{"compound": "rhombohedral BaRhCu₂ (112̄0) surface", "space_group": "No. 160", "system": "8.6 Å film", "method": "PBEsol", "density of states within about 0.2 eV of the Fermi energy [states/eV per atom]": 0.536}